* RuIrO$_{4}$ (space group Pmn2$_{1}$), +2.4% biaxial strain in (001), no Poisson relaxation: PBEsol N(E) within ~0.4 eV of E$_{F}$ 0.556 states/eV per atom, strain energy per atom 23.71 meV atom⁻¹, average in-plane stress (tensile positive) 14.85 GPa
* Ti2CN (space group P-3m1), P-3m1 order with 100% unlike pairs: TPSS N(E) within ~0.4 eV of E$_{F}$ 0.405 states/eV per atom
* CrZn12 (space group Im-3): r2SCAN (remark: not the ground state) N(E) within ~0.4 eV of E$_{F}$ 0.341 states/eV per atom, degree of spin polarisation around E$_{F}$ 3.05 %, largest single-site spin moment (m$_{max}$) 3.394 Bohr magnetons
* Re2Pt2Se5Te3 (space group P3m1): r²SCAN+rVV10 N(E) within ~0.4 eV of E$_{F}$ 0.379 states/eV per atom, degree of spin polarisation around E$_{F}$ -3.38 %
* Ba$_{3}$FeSn$_{2}$O$_{9}$ (space group P$\bar{3}$m1), under uniaxial strain of +1.6% in the [11$\bar{2}$0] direction: PBEsol N(E) within ~0.4 eV of E$_{F}$ 0.158 states/eV per atom, degree of spin polarisation around E$_{F}$ 16.48 %, largest single-site spin moment (m$_{max}$) 3.164 Bohr magnetons, strain energy per atom 2.033 meV atom⁻¹, stress along the uniaxial loading direction (positive for tension) 3.227 GPa
* Sc4ZrS (space group C2/c), at 2 GPa: PBEsol N(E) within ~0.4 eV of E$_{F}$ 1.010 states/eV per atom
* Ga$_{2}$Sn$_{4}$BiAs (space group C2): LDA N(E) within ~0.4 eV of E$_{F}$ 0.153 states/eV per atom
* V4CdO10 (space group Amm2), +1.5% uniaxial strain along [001], other dimensions held: r2SCAN N(E) within ~0.4 eV of E$_{F}$ 0.208 states/eV per atom, degree of spin polarisation around E$_{F}$ 87.98 %, largest single-site spin moment (m$_{max}$) 0.700 Bohr magnetons, strain energy per atom 0.609 meV atom⁻¹, stress along the uniaxial loading direction (positive for tension) 0.927 GPa